DFT results

Within DFT (r2SCAN), rock salt TaC(100) (Fm-3m) (remark: on (100), next to C and Ta) is found to have an Ea(H2* dissociation, r2SCAN) of 0.69 eV, an energy barrier for dissociating gaseous H2 on the surface (r²SCAN) of 0.6 eV, a dissociative chemisorption energy of H2 with fragments on neighbouring sites at the r²SCAN level of 0.42 eV and a TS energy for H2 bond scission calculated with the r2SCAN meta-GGA of 0.60 eV.
Within DFT (r2SCAN), Mg2 Ru1 Sc2 (I4/mmm) is found to have a density of 3.86 g/cm^3, a decomposition energy ΔEd (compound minus competing phases) of -3 meV atom⁻¹, a cohesive energy of the solid of 3.90 eV/atom and a density of states at the Fermi level of 0.45 per eV per atom.
Within r²SCAN+U, As1 Li1 Mn1 O4 (Pnma) is found to have a maximum on-site magnetic moment of 4.24 μ_B, a saturation magnetization of 0.00 T and a lowest energy among non-FM spin configurations, referenced to FM of -14 meV per magnetic atom.
Sn3 Sr2 Zn1(10-14) (P6_3/mmc) was studied in RPBE, where its energy of hydrogen adsorption with the revised Perdew–Burke–Ernzerhof (RPBE) functional equals -0.64 eV.
Within DFT (r2SCAN), NiSb2 (Pnnm) (species: O2) is found to have an energy released on O2 uptake of 4.59 eV per molecule and an O2 mass uptake (step 1) of 7.9 %.
Ca2Rh12Sn7 (P-6) was studied in DFT (r2SCAN), where its magnetization M equals 0.00 Bohr magnetons per atom.
Within HSEsol, BaGe2O5 (Cmce) is found to have a calculated bandgap of 4.09 eV.
Experimentally, Be2 Zr1 (P6/mmm) has a density of 4.429 g/cm³ (X-ray density). Within DFT (r2SCAN), Be2 Zr1 (P6/mmm) is found to have a density of 4.43 g/cm^3, a decomposition energy ΔEd (compound minus competing phases) of 23 meV atom⁻¹, a cohesive energy of the solid of 4.62 eV/atom and a density of states at the Fermi level of 0.56 per eV per atom.
The point defect V(Ti)^{0} in O8 Sn1 Ti3 (P2) (Ti-rich) was studied in DFT (r2SCAN), where its energy of formation equals 13.95 eV.
Within r²SCAN+D4, Bi2TeS2 (R3m) is found to have a magnetization M of 0.00 Bohr magnetons per atom.
Within r²SCAN+rVV10, LiVP4O12·6H2O (C2/c) (remark: the magnetic order is undecided) is found to have a magnetization M of 0.06 Bohr magnetons per atom.
The (10-11) surface of ZrCu8Cd3 (R3m) was studied in DFT (r2SCAN), where its surface energy equals 1.49 J/m2.
Within r²SCAN+rVV10, Au1 Cl3 Cs4(104) (P4/mmm) (remark: on (104), next to Au) is found to have a dissociative adsorption energy of H2 (adjacent fragments) with the functional used in this run of -0.42 eV.
Cu1 Ti1 V1 (P4/nmm) was studied in DFT (r2SCAN), where its atomic volume equals 14.0 Å3/atom.
The (001) surface of Ag13Ga5 (Pm) was studied in DFT (r2SCAN), where its surface energy equals 0.89 J/m2.
Cu4 Mg8 Y1(101) (I4/mmm) was studied in DFT (r2SCAN), where its surface energy equals 1.05 J/m2.
Sb1 Si1 Zr1 (P4/nmm) was studied in DFT (r2SCAN), where its density equals 6.55 g/cm^3, its decomposition energy ΔEd (compound minus competing phases) equals 21 meV atom⁻¹, its cohesive energy of the solid equals 4.93 eV/atom and its density of states at the Fermi level equals 0.33 per eV per atom.
Within HSE06 with spin-orbit coupling, Ba1 Na1 Sn1 (Imm2) is found to have an offset of the lowest direct bandgap above the fundamental bandgap (HSE06 hybrid functional with spin–orbit interaction) of 0.20 eV and a HSE06 band gap reduction due to spin-orbit coupling of 0.09 eV.
β-NaMnO2 was studied in r²SCAN+U, where its magnetization M equals 0.00 Bohr magnetons per atom.
Ru2 W1 Zn1 (Fm-3m) was studied in DFT (r2SCAN), where its atomic volume equals 14.0 Å3/atom.
Within hybrid DFT (HSE06), Mn1 O6 Rh1 Sm2 (P-1) (remark: 4f levels left out) is found to have a calculated bandgap of 2.17 eV.
Cu1 Sb2 Tm1 (P4/nmm) was studied in DFT (r2SCAN), where its atomic volume equals 22.2 Å3/atom.
Cs1 Er1 O3 Zn1 (Cmcm) was studied in DFT (r2SCAN) (remark: 4f moments left out), where its magnetization M equals 0.00 Bohr magnetons per atom.
Within DFT (r2SCAN), Rh8 Sm3 Sn4 (Fm-3m) is found to have a formation energy of -0.69 eV/atom.
Fe1 Ga1 Mg1 O4(013) (Imma) was studied in r²SCAN+U, where its surface energy equals 1.55 J/m2.
Bi3 Hf4 Te1(001) (Pmmn) was studied in r²SCAN+D4, where its surface energy equals 0.19 J/m2.
Within DFT (r2SCAN), H1 Sc1 Sn1(041) (Cmcm) is found to have a workfunction of 3.89 eV.
Within r²SCAN+rVV10, wurtzite-stannite Cu2CdGeS4 (Pmn21) is found to have a Wulff shape flatness of 1.472, a relative area of the most exposed facet family in the Wulff construction of 40 % and a Wulff-averaged surface energy of 0.54 J/m2.
Within DFT (r2SCAN), the (121) surface of Ni4In (I4/m) is found to have a workfunction of 4.72 eV.
Se1 Ta1 Ti1 (P4/nmm) was studied in optB86b-vdW, where its sliding barrier ΔE_slide equals 8.32 meV Å⁻² and its interlayer sliding barrier (at the harder gap if there are two) equals 8.32 meV Å⁻².
Within DFT (r2SCAN), BaCdO2 (Pnma) is found to have a formation energy of -2.05 eV/atom.
1T-HfS2 (P-3m1) was studied in the RPA on formation and cohesion (on r²SCAN's orbitals), where its ΔEf^RPA equals -1.74 eV/atom and its RPA atomization energy per atom equals 5.68 eV/atom.